clean Si(001)-2×1, reaction GeH3CH3(g) → GeH2CH3* + H* (dissociative adsorption) at facing atoms of two dimer rows (bare Si and bare Si), 2.36 nm² cell
functional: transition-state theory on rev-vdW-DF2//r2SCAN+rVV10
remark: r2SCAN+rVV10 missed its lab check on barriers; a state with two lone dangling bonds may have a lower, spin-polarized form; the saddle may be that of another motion
log₁₀ of the rate of crossing the barrier from the gas, per free site, in s⁻¹, at p = 1 Torr and T = 600 °C: 4.1
log₁₀ of the rate of crossing the barrier from the gas, per free site, in s⁻¹, at p = 1 Torr and T = 800 °C: 3.6
log₁₀ of the rate of crossing the barrier from the gas, per free site, in s⁻¹, at p = 1 Torr and T = 1000 °C: 3.4
log10 k (s⁻¹) for barrier crossing from the adsorbed state, 400 °C: 11.5
log10 k (s⁻¹) for barrier crossing from the adsorbed state, 600 °C: 11.6
log10 k (s⁻¹) for barrier crossing from the adsorbed state, 800 °C: 11.7

F/NH-terminated β-Si$_3$N$_4$(0001) (6.0 F/nm², 6.0 NH/nm²), etch step (*N)2(*NH)SiF + HF(g) → (*N)(*NH)SiF2 + *NH (HF breaking the Si-N back bond (to *N)), 1.50 nm² slab model
functional: HSE06-D3(BJ)//r2SCAN+rVV10
remark: not checked against measurements
adsorption energy of the pre-reaction complex (negative if exothermic): -0.16 eV

copper (Fm$\bar{3}$m, #225), interstitial O paired with Mn substituting for Cu, separated by 1.90 Å, 4 host atoms adjacent to both, 5 Cu around O, 108-site supercell
functional: r2SCAN meta-GGA
V$_{rel}$(pair) − ΣV_rel(isolated defects): -0.5 Å3
maximum host-atom displacement: 0.20 angstrom
QTAIM atomic charge q(Mn): 0.85 e
shortest Mn-Cu interatomic distance: 2.50 angstrom
displacement of Mn from the ideal lattice site: 0.13 angstrom
QTAIM atomic charge q(O): -1.18 e

m-zirconia, pair made of a F atom occupying an O lattice site and a Nb atom occupying a Zr lattice site, charge +1, spin 1/2, on the O site with 3 Zr at a mean 2.09 Å, about C1 symmetry, nucleus: Zr with 7 O at 2.05 to 2.31 Å, 3.5 Å from the atom with the most spin
functional: r2SCAN on HSE06 geometries
remark: hardly checked against measurements for such a metal; the isotropic part lacks core polarization; in a test radical the isotropic part was over 25% off the all-electron value
⁹¹Zr anisotropic hyperfine coupling constant b (A∥ = a + 2b): -0.37 MHz

monoclinic hafnium oxide, pair made of a Ba atom occupying a Hf lattice site and a H interstitial defect, total magnetic moment 1 μB for q = 0 and 0 μB for q = -1, metastable configuration at q = -1
functional: HSE06 + one-dimensional multiphonon theory
remark: one charge is never the lowest (negative U); the host also self-traps holes; from an extrapolated curve; near or past the s-wave limit, so it only shows fast capture; such values missed their lab check badly, and real capture can be far faster
hole-capture cross section of the -1 charge state at 300 K, direct multiphonon process: 3e-14 cm²
hole-capture cross section of the -1 charge state at 150 K, direct multiphonon process: 5.9e-14 cm²
hole-capture cross section of the -1 charge state at 450 K, direct multiphonon process: 1.9e-14 cm²
direct multiphonon hole capture coefficient at 300 K for the defect in charge state -1: 2e-07 cm³/s
activation energy of the hole capture cross section near 300 K for charge state -1: -0.03 eV

a-GaZnO (Ga:Zn = 1:1), Ga atom (with a share of the trapped electrons; neighbours O at 1.87, 1.89 and 2.10 Å; nearest metal Ga at 2.55 Å; 1.47 Å from the defect) at an O vacancy (charge 0; the missing O was bonded to 2 Ga and 1 Zn; nearest metals Ga at 1.5 Å, Ga at 1.7 Å, Ga at 3.5 Å, Ga at 3.6 Å and Zn at 3.6 Å)
functional: LAK on r2SCAN geometries
remark: such values missed their lab check; a learned potential made the glass; includes a lasting rearrangement of the glass; the sign means little, as η is near 1
⁷¹Ga C_Q: 33.8 MHz
asymmetry parameter η of the electric field gradient tensor: 0.92

molybdenum mononitride (Pnma, #62), Rh interstitial defect
functional: PBEsol on r2SCAN geometries
remark: not checked against measurements; the perfect host can distort, which makes this less sure
heat of solution of Rh from bulk rhodium: 7.18 eV

a rearranged form of hydroxylated hexagonal La2O3(0001), with OH, after adsorbing 3.3 HCl per nm², 1.20 nm² cell
functional: r2SCAN+rVV10
remark: a rebuilt layer, which a real surface needn't reach; from a provisional projection
initial-state average ICOHP of the back bonds to O left unbroken, for surface La that gains 1 added Cl neighbors: -2.99 eV
final-state average ICOHP of the unbroken back bonds to O of surface La atoms having 1 added Cl neighbors: -3.23 eV

β-phase Ga$_2$O$_3$(010) surface after hydroxylation, with areal densities of 5.8 nm⁻² for terminal OH and 5.8 nm⁻² for bridging OH, reaction O-H* + O-Ga(OH)2* → (O)2Ga(OH)* + H2O (condensation; following O-H* + GaMe3 → O-GaMe2* + CH4 and then O-GaMe2* + H2O → O-GaMe(OH)* + CH4 and then O-GaMe(OH)* + H2O → O-Ga(OH)2* + CH4; the grafted Ga is bonded to one O and one OH of the surface), lateral cell area of 1.37 nm²
functional: r2SCAN+rVV10
remark: not checked against measurements; a higher saddle may lie on the way; may be largely strain; the path ends above the lowest product, and the step's own rise may be far lower
energetic span δE, max(E$_j$ − E$_i$) with state j after state i, desorption included: 1.77 eV

AlN(0001) slab with three F adatoms per four first-layer Al atoms, surface Al atom (bonded to 3 N, and to Cl of the adsorbate; 1.8 Å below the adsorbate-free surface's top heavy atom) beside intact adsorbed SiMe3Cl, adsorbed at a surface density of 1.00 × 10¹⁴ per cm²
functional: HSE06 ΔSCF on r2SCAN+rVV10 geometries
remark: its lab check passed, but had no case like this; the slab has an unscreened polarization field; the slab's own field lowers the top's lines by roughly 0.55 eV against the substrate's; at best metastable, as a reacted form is lower; a bond of the surface opens
binding energy offset of the aluminum 2p3/2 photoemission peak from the substrate's own peak: 0.48 eV

Ir (Fm-3m), free-standing 5.01 nm thick (100) film, 26 atomic layers
functional: PBEsol on rescaled r2SCAN geometries
electronic density of states at the Fermi energy, N(E$_F$): 0.951 states/(eV atom)

wurtzite-phase Al$_{0.67}$Sc$_{0.33}$N(0001) layer between two molybdenum (110) contacts held at the same potential, 8 cation planes thick, ordered alloy with zigzag chains of the rarer cation, bcc Mo strained to fit the film, single domain, with Mg in place of all the outermost cations at its top interface, polarized toward the top interface
functional: r2SCAN+rVV10
remark: not checked against measurements; an interface reacted
out-of-plane zero-field polarization of the structure at the film center, relative to the layered hexagonal phase: 105.2 μC cm⁻²
D (mid-film): 105.7 μC cm⁻²
ε$_{zz}$ at the film center (relative to bulk at the same in-plane lattice): 0.1 %

O vacancy with 2 N in place of 2 O beside it near the interface of amorphous SiO2 on β-Ga2O3(-201), β-Ga$_2$O$_3$, d = 1.0 Å from interface 1
functional: HSE06 hybrid DFT
remark: one site in one model; this method missed its lab check
isotropic N-14 hyperfine coupling constant of the atom with the largest spin density, charge state +3: 31.4 MHz

antipolar o-HfO$_2$ (Pbca) with 12.5% Al cation substitution compensated by 3.12% vacancies on the O sublattice, lattice-matched to the polar phase's (001) plane under 0% biaxial strain, own minimum-energy orientation, cation disorder from a single Hf$_{28}$Al$_4$O$_{62}$ SQS
functional: r2SCAN+rVV10
remark: not checked against measurements; a more distorted form of the stress-free polar phase is lower
energy relative to the polar orthorhombic Pca2_1 film: 5.4 meV per formula unit

amorphous In-Ga-Zn oxide (In:Ga:Zn = 5:1:6), O atom (bonded to 2 In and 2 Zn; 3.80 Å from the defect) at interstitial H (charge -1; as a hydroxyl; nearest metals In at 2.6 Å, In at 2.6 Å, In at 2.6 Å, Ga at 2.7 Å and Zn at 2.9 Å)
functional: r2SCAN meta-GGA
remark: not checked against measurements; a learned potential made the glass; it may ionize in a larger cell; metals trap two of the electrons, and in HSE06 such forms are almost never as stable as charge +1; includes a lasting rearrangement of the glass; without the cell's charged background, about 0.2 eV higher per unit of positive charge; with the core hole its sign may differ
initial-state chemical shift of the O 1s binding energy from its mean in the defect-free film: -0.17 eV
initial-state O 1s core-level binding energy shift relative to the same atom in the defect-free structure: 0.10 eV

a shorted capacitor of wurtzite Zn0.67Mg0.33O (0001) between Ta-ended TaC(111) electrodes, 8 cation planes thick, ordered alloy with zigzag chains of the rarer cation, rock-salt TaC strained to fit the film, single domain
functional: r2SCAN+rVV10
remark: this method missed its lab check; an interface reacted; a band edge is near the Fermi level in r2SCAN+rVV10, so carriers may spill into the film; includes any change in the interface's bonding
Δφ$_{Bn}$ on switching P from pointing toward the electrode to pointing away from it: 0.30 eV
λ$_{eff}$ of the electrode/film interface: 0.017 angstrom

NiF2(110), reaction Ni* + 2 F* + 2 Si(CH3)3(OCH3)(g) → Ni vacancy + Ni(OCH3)2(g) + 2 SiF(CH3)3(g) at a top Ni atom (originally bonded to 5 F), 1.20 nm² cell
functional: HSE06-D3(BJ)//r2SCAN+rVV10
remark: r2SCAN+rVV10 missed its lab check on which materials etch
overall energy of reaction per atom etched: 4.50 eV

AlHI* → AlI* + H* on D0₂₃-ZrAl$_3$(110), Al-terminated
functional: rev-vdW-DF2
remark: this method missed its lab check
forward activation barrier from the adsorbed reactant: 0.28 eV

α-quartz SiO2 (P3221), As on Si's site next to Ga on Si's site, charge -1, spin 1/2, about C1 symmetry, nucleus: O with 1 Si at 1.62 Å and 1 As at 1.88 Å, 1.88 Å from the atom with the most spin
functional: r2SCAN on HSE06 geometries
remark: this charge is never the stable one
site spin magnetisation (Voronoi-cell integration): 0.250 electrons

bixbyite In2O3 (Ia-3), N on O's site next to Zn on In's site, charge +4, C1 symmetry, further mode above the host's phonon bands: the 2nd highest of 3 calculated, largest on an O with 4 In as neighbours
functional: r2SCAN meta-GGA
remark: the defect has a further local mode, which wasn't calculated
ν$_{harm}$: 647 cm-1

hydroxyl-terminated α-Al$_2$O$_3$(0001) (15.3 μ-OH/nm²), band of the Mo-O stretch of O bonded to Al and Mo (one mode per cell) at the reacting site after the step O-MoF5* + H2O → O-MoF4(OH)* + HF (earlier: MoF6 binds at O-H and loses F as HF), A$_{cell}$ = 1.4 nm²
functional: GGA-PBEsol
remark: the product may have lower forms
average length of the stretching bonds: 1.754 angstrom

B4 zinc oxide, pair made of an Ag atom occupying a Zn lattice site and an O-site vacancy, net magnetization 1 μB (q = 0), 0 μB (q = -1)
functional: DD-r2SCAN
remark: one charge is never the lowest (negative U); such values missed their lab check
photon energy of vertical emission on electron capture at charge 0, if radiative: 0.36 eV
vertical photoionisation energy for electron release from charge state -1: 2.06 eV
E$_{em}$ for hole capture at q = -1 (vertical, if radiative): 1.29 eV
vertical absorption energy for exciting a valence band electron to the defect at charge 0: 2.99 eV

ZB gallium arsenide, pair made of a C atom occupying an As lattice site and a Te atom occupying an As lattice site, charge 0, Cs symmetry, atom: the defect's C, with 4 Ga as neighbours
functional: r2SCAN meta-GGA
on-site force constant along the stiffest axis (all other atoms fixed): 14.3 eV/Å²
self-force constant along the middle principal axis with the rest of the lattice frozen: 13.2 eV/Å²
self-force constant along the softest principal axis with the rest of the lattice frozen: 12.8 eV/Å²

Ru(CO)$_5$* dissociation to Ru(CO)$_4$* + CO* on CO-precovered Ru(0001) (3.8 CO nm⁻²), lateral cell area: 1.59 nm²
functional: harmonic transition-state theory on r2SCAN+rVV10//rev-vdW-DF2
remark: the same calculation in rev-vdW-DF2 missed its lab check on clean surfaces' barriers; the saddle is mainly another motion than the bond's breaking; may be too fast, as any rise to the separated fragments isn't counted
log10 γ (reaction probability per gas-phase collision with the surface, no blocking by the layer, 300 °C): 0.0

diffusion of the pair of substitutional Zn and a vacancy on Si sites in bulk MnP-type NiSi
functional: r2SCAN meta-GGA
remark: not checked against measurements
activation energy for migration: 1.37 eV

amorphous MgSiO3, reaction Mg-O + NH3 → Mg-NH2 + H-O of one molecule with one Mg-O bond, at one 1.88 Å bond picked for a low product, with the attacked Mg bonded to 4 O, and the leaving O to 1 Si and 2 Mg at angles of 118° and 119° to the bond, at the transition state
functional: r2SCAN+rVV10
remark: a learned potential made the glass; other bonds change too; the attacked bond doesn't fully break
Bader charge on the attacked Mg atom: 1.70 e
partial charge (Bader) on the leaving O: -1.50 e
q$_{Bader}$(N of the molecule): -1.50 e
partial charge (Bader) on the transferred H: 0.54 e

amorphous InGaZnO$_4$ quenched at 270 K/ps, H atom (neighbours Zn at 1.69 Å (which has 4 O), In at 1.78 Å (4 O); nearest O at 2.60 and 2.62 Å) at an O vacancy holding one H (charge 0; as H on metal; the missing O was bonded to 2 In, 1 Ga and 1 Zn; nearest metals In at 2.1 Å, Zn at 2.2 Å, In at 2.3 Å, Ga at 3.2 Å and Ga at 3.4 Å)
functional: HSE06 on r2SCAN geometries
remark: a learned potential made the glass; it may ionize in a larger cell; this form is never the stable one in HSE06
s-channel spin population in the atom's projector augmented-wave sphere: 0.011 electrons

Pca2₁ ZrO$_2$:N (3.12% anion-site substitution, 1.56% of O sites vacant for charge compensation), (001) film at +2% biaxial strain (Zr$_{32}$O$_{61}$N$_2$ cell), homogeneous polar-to-reversed-polar path via tetragonal symmetry
functional: r2SCAN meta-GGA
remark: not checked against measurements; the tetragonal structure is distorted
reaction energy of polarization switching, E$_{final}$ − E$_{initial}$, without dopant rearrangement: 8.5 meV per formula unit
ferroelectric polarization P$_s$ along c, half of the total reversal 2P_s: 39.2 μC cm⁻²

a-InGaO (In:Ga = 1:2), In atom (bonded to 6 O; 3.37 Å from the defect) at interstitial H (charge -1; as H on metal; nearest metals Ga at 1.8 Å, In at 2.0 Å, In at 2.7 Å, Ga at 3.2 Å and In at 3.4 Å)
functional: LAK on r2SCAN geometries
remark: such values missed their lab check, which had only other elements; a learned potential made the glass; usually not the lowest form at this charge
C_Q(¹¹⁵In): -140 MHz

a-InGaO (In:Ga = 3:1), O atom (bonded to 4 In; 2.44 Å from the defect) at two interstitial H from a split H2 (charge 0; as one H on metal and a hydroxyl; the metals nearest to either H are In at 1.9 Å, In at 2.4 Å, Ga at 2.4 Å, In at 2.5 Å and In at 2.9 Å)
functional: r2SCAN meta-GGA
remark: not checked against measurements; a learned potential made the glass; with the core hole its sign may differ
initial-state chemical shift of the O 1s binding energy from its mean in the defect-free film: 0.20 eV
initial-state O 1s core-level binding energy shift relative to the same atom in the defect-free structure: -0.23 eV

breaking of the Si–O bond by aqueous HF in a Si(OH)$_3$-OSi(NH$_2$)$_3$ cluster representing silicon oxynitride, 1 M etchant, 3 more waters treated explicitly, associative channel
functional: r2SCAN-D4/SMD//B3LYP-D4
remark: this method missed its lab check
free energy of the pre-reaction complex with respect to the isolated reactants at 25 °C: -23.8 kJ/mol
activation free energy from the separated reactants to the first transition state (Si–F bond formation) at 25 °C: 16.4 kJ/mol
ΔG(separated reactants → intermediate adduct) at 25 °C: -8.9 kJ/mol
ΔG of TS2 vs. separated reactants (Si–O cleavage, 25 °C): 20.8 kJ/mol
ΔG(separated reactants → product complex) at 25 °C: -9.7 kJ/mol

interstitial O near the Si(111)/SiO$_2$ interface, located 2.9 Å inside the amorphous SiO$_2$ layer from interface 1, coordinated by 1 O + 1 Si at charge 0 and by 2 Si at charge -2
functional: HISS
remark: one site in one model; shallow levels aren't counted; includes a wider rearrangement of the stack
energetically favored charge state with E$_F$ at the VBM of silicon: 0.00 e
defect charge state with the Fermi level at the Si conduction band edge: -2 e